First-principles data

formula  symmetry  case  functional  remark  calculated bandgap energy [eV]
orthorhombic Cr2FeAl  Pmmm, no. 47  ε_biax = +2.4% in the (001) plane  GGA-PBEsol  doubtful  0.00
cubic KNbF6 (potassium hexafluoroniobate(V))  Fm-3m, no. 225  -  RS-DDH  -  11.69
tetragonal CsRbCaCl4  I4mm, no. 107  ε_biax = +2.4% in the (001) plane  HSE  -  6.20
trigonal HfRuI6  P-31m, no. 162  ε_biax = +1.5% in the (0001) plane  HSE06+D3  -  2.41